At the TASK on r2SCAN geometries level, substitutionally Ge-doped Zn2SnO4 (P4122) (6.25% of Zn sites, 1.5×10²¹ cm⁻³) (periodic neutral impurity centers of point group 2, first coordination shell of 4 O, pristine r2SCAN lattice vectors, non-SOC calculation) (remark: not checked against measurements; another form is close in energy, and other methods may prefer it) shows a theoretical mean position of the Ge s gap level above E_VBM of 2.02 eV, a theoretical lowest energy of the Ge-derived s level in the gap, relative to the valence band maximum of 1.71 eV, a theoretical upper band edge of the Ge s-derived gap state, measured from the VBM of 2.08 eV, a filling of the Ge s level in the gap of 100 % and a Ge-projected weight of the Ge s-derived gap state of 30 %.